- Fe4Al3Si [P4/mmm]: r2SCAN, from the optical spectrum intraband plasma frequency 2.87 eV
- Er5Ni3Al3Ge4 [Pmmn]: r2SCAN, from the optical spectrum intraband plasma frequency 1.48 eV
- TiTa5C6 [C2/m]: r2SCAN, from the optical spectrum intraband plasma frequency 7.20 eV
- PaAs [Fm-3m]: r2SCAN, from the optical spectrum intraband plasma frequency 2.61 eV
- Er6Ga2Al [Pnma], wavelength: 633, thickness: 10: r2SCAN+rVV10, from the optical spectrum intraband plasma frequency 2.33 eV
- BiMnO3 [Pnma]: r2SCAN, from the optical spectrum intraband plasma frequency 2.65 eV
- In2Sn3Bi2 [Pnnm]: r2SCAN+rVV10, from the optical spectrum intraband plasma frequency 5.25 eV
- Hf3Ni2Si3 [Cmcm]: r2SCAN, from the optical spectrum intraband plasma frequency 3.35 eV
- SrNi2Sn2 [P4/nmm]: r2SCAN+rVV10, from the optical spectrum intraband plasma frequency 4.48 eV
- YAu2Si2 [I4/mmm], wavelength: 633, thickness: 10: PBEsol, from the optical spectrum intraband plasma frequency 4.98 eV
- Ta2Ni9Cu [C2/m]: r2SCAN, from the optical spectrum intraband plasma frequency 3.45 eV
- AcHf2N3 [Immm]: r2SCAN, from the optical spectrum intraband plasma frequency 3.14 eV